First-principles data

* Al3Au2CuOs2 in P4/mmm, #123: GGA-PBEsol density 13.54 g/cm³, states at Fermi level 0.42 per eV per atom